DFT results

Measurements on Mo2N (phase not stated) find a formation enthalpy of -19.5 kcal/mol (298.15 K, combustion calorimetry). DFT (LDA) predicts that molybdenum nitride (Mo2N) (#162) (remark: doubtful: it includes the strain energy of another functional's geometry) has a ΔEf of -0.7 eV/atom.
hybrid DFT (HSE06) predicts that lutetium lithium fluoride (LuLi5F8) (#119) has a ΔEf of -3.4 eV/atom.
DFT (r2SCAN) predicts that Au4Sn (I4/m) has a ΔEf of 0.0 eV/atom.
DFT (LDA) predicts that the Ag-Cu compound Ag2Cu3 (#166) has a ΔEf of 0.2 eV/atom.